DFT results

| Formula | System | Method | Remark | Result |
|---|---|---|---|---|
| unimolecular decomposition of ZrOI2(g) to ZrOI(g) and I(g) | - | PBE0-D3(BJ)//ωB97X-D3(BJ) | not checked against measurements | bond dissociation energy at 0 K 3.62 eV |
| amorphous InGaZnO_x (In/Ga/Zn molar ratio 3/2/1) | Zn atom (bonded to 4 O; 3.57 Å from the defect) at interstitial H (charge +1; as a hydroxyl; nearest metals In at 2.5 Å, In at 2.7 Å, In at 2.7 Å, In at 2.9 Å and Ga at 2.9 Å) | HSE06 on r2SCAN geometries | such values missed their lab check; a learned potential made the glass | quadrupole coupling C_Q of ⁶⁷Zn 21.5 MHz |
| [1-210]-tilt symmetric grain boundary on (10-15) in hcp-Hf | - | r2SCAN | this method missed its lab check | grain boundary energy 1.031 J/m²; excess volume per area 0.12 Å |
| Si(001)/SiO2/Hf0.5Zr0.5O2 stack | O atom (bonded to 1 Zr at 2.01 Å and 2 Hf at 2.05 to 2.21 Å; 4.6 Å into the amorphous Hf0.5Zr0.5O2 from the SiO2/Hf0.5Zr0.5O2 interface nearest the channel's upper face) in a stack | PBEsol ΔSCF on HSE06 geometries | atoms' shifts narrowly missed their lab check; one small model of the interface; a final state kept from drawing electrons into an empty level; includes this model's interface dipole | core-level O 1s binding-energy shift (relative to the mean line inside the amorphous SiO2 on the channel's upper face) -1.12 eV; initial-state part of the O 1s shift (relative to the mean line inside the amorphous SiO2 on the channel's upper face) 0.20 eV; final-state (screening) part of the O 1s shift (relative to the mean line inside the amorphous SiO2 on the channel's upper face) -1.32 eV |
| N4 Si3 | Si primary knock-on atom (PKA), β-Si3N4 structure, PKA coordinated by 4 N, 182-atom supercell, 0 K, recoil direction [-0.23 -0.31 0.54 1], 41° from the direction to a bonded neighbor, impact parameter 0.8 Å with the N atom 3.8 Å ahead, single trajectory at a PKA energy of 56.3 eV | r2SCAN molecular dynamics | - | number of vacant N sites left 0.00; number of vacant Si sites left 1; number of atoms left out of place (interstitial, shifted or on another element's site) 2; number of atoms that took a like atom's site 1; final distance of the struck atom from its site 3.9 Å |
| gaseous dichlorodimethylsilane (SiMe2Cl2) | Si atom (bonded to 2 C and 2 Cl), isolated molecule | HSE06 ΔSCF on r2SCAN+rVV10 geometries | - | core-level Si 2p3/2 binding energy (from the vacuum level, calibrated to one measured line) 108.11 eV; core-level Si 2p3/2 binding-energy shift (relative to Si bonded to 4 H in gaseous SiH4) 1.01 eV |
| La-doped wurtzite Al0.75Sc0.25N with La on 8.33% of cation sites | (0001) film, +1% biaxial strain, one Al32Sc12La4N48 SQS, single-domain | PBEsol | not checked against measurements | piezoelectric constant e33 2.69 C/m²; piezoelectric constant e31 -0.66 C/m²; piezoelectric constant e15 -0.37 C/m²; piezoelectric constant e31,f of a clamped film -2.27 C/m² |
| the reaction Co(iPr-amd)2* → Co(CH3CH(CH2)NC(CH3)NCH(CH3)CH3)(iPr-amd)* + H* on Co(0001) | iPr-amd: N,N'-diisopropylacetamidinate | RPBE//rev-vdW-DF2 | may be bound too weakly, as this method favours another spin | energy of the transition state relative to the gas-phase reactant 2.82 eV |
| gas-phase oxidative-addition pathway from Rh(CH2CHCH2)(CO)2 + SiH2Cl2 to RhH(CH2CHCH2)(SiHCl2)(CO)2 | - | ωB97X-D3(BJ) | a species has a lower, rearranged form | Hirshfeld charge on the Rh in the product 0.23 e |
| transition state of the gas-phase ligand exchange Ir(acac)(CO)2 + BH3 → IrH(CO)2 + BH2OC(CH3)(CHC(CH3)(O)) | singlet path, step 1 of 2; acac: acetylacetonate | ωB97X-D3(BJ) | - | Ir-O distance (bond that the reaction breaks) 2.08 Å; Ir-O Mayer bond order (bond that the reaction breaks) 0.63; B-H distance (bond that the reaction breaks) 1.25 Å; B-H Mayer bond order (bond that the reaction breaks) 0.84; Ir-H distance (bond that the reaction forms) 2.09 Å; Ir-H Mayer bond order (bond that the reaction forms) 0.12 |
| InGaZnO4 in the amorphous phase | Zn atom (neighbours O at 1.91, 1.97, 2.04 and 2.12 Å; nearest metal Ga at 3.00 Å; 7.98 Å from the defect) at an O vacancy holding one H (charge 0; as H on metal; the missing O was bonded to 3 In and 1 Zn; nearest metals In at 2.1 Å, Zn at 2.3 Å, In at 2.5 Å, In at 2.8 Å and Ga at 3.0 Å) | HSE06 on r2SCAN geometries | a learned potential made the glass; this form is never the stable one in HSE06 | net s spin on the atom (in its PAW sphere) 0.005 electrons; net p spin on the atom (in its PAW sphere) 0.004 electrons; net d spin on the atom (in its PAW sphere) 0.001 electrons |
| aqueous-phase conversion of [Al(H2O)6]³⁺ to [Al(C7H3NO4)(H2O)3]⁺ by uptake of C7H3NO4²⁻ and loss of 3 H2O | ligand, in any protonation state: dipicolinate | ωB97M-V/C-PCM//B3LYP-D4 with no outer waters | the same calculation in ωB97M-V/SMD missed its lab check | log10 of the binding constant at 25 °C 41.0 |